According to DFT-r2SCAN, Ca₆FNSn₂ in Fm-3m (at 300 K) has a median free path (heat carriers) of 18 nm, a median speed (heat carriers) of 2.4 km/s and a median lifetime (heat carriers) of 7.9 ps. According to r2SCAN with spin–orbit coupling, hole transport in NZP-type CdO₂₄P₆Zr₄ has a Seebeck coefficient at 900 K (doping 1e+18 per cm³) of 762 μV/K, a Seebeck coefficient at 900 K (doping 1e+19 per cm³) of 564 μV/K, a Seebeck coefficient at 900 K (doping 1e+20 per cm³) of 366 μV/K and a Seebeck coefficient at 900 K (doping 1e+21 per cm³) of 172 μV/K. At the DFT-r2SCAN level, BaAgInF6 in P312 (remark: has imaginary modes) shows an electronic permittivity of 2.23, a refractive index of 1.49, a birefringence of 0.035, a reflectance below the gap of 0.039, an electronic polarisability of 11.6 Å³ per formula unit and a highest polar longitudinal frequency of 484 cm-1. According to r2SCAN+U, Mg₆NiO₈ in Fm-3m has a highest phonon frequency of 689 cm-1, a highest longitudinal phonon frequency at gamma of 689 cm-1, a mean phonon frequency of 418 cm-1, a Debye temperature of the mean phonon frequency of 801 K, a widest phonon gap of 0 cm-1 and a zero point energy of 77.7 meV/atom. At the DFT-r2SCAN level, RuAl2 in Fddd (at 600 K) shows a frequency below which heat is carried (50%) of 115 cm-1 and a frequency below which heat is carried (90%) of 297 cm-1. At the DFT-r2SCAN level, MnFeCoSi in F-43m shows a mean linear thermal expansion (1000 K) of 10.4 ppm/K and a mean linear thermal expansion (1300 K) of 10.6 ppm/K. According to DFT-r2SCAN, BaNa₂O₆Si₂ in P2₁ has a rms displacement along one axis at 0 K (Na) of 0.066 Å, a rms displacement along one axis at 0 K (Ba) of 0.039 Å, a rms displacement along one axis at 0 K (Si) of 0.044 Å and a rms displacement along one axis at 0 K (O) of 0.062 Å. At the r2SCAN+rVV10 level, AlInSb₂ in I-42d shows a thermal expansion at 300 K (a) of 5.3 ppm/K, a thermal expansion at 300 K (b) of 5.3 ppm/K and a thermal expansion at 300 K (c) of 4.3 ppm/K.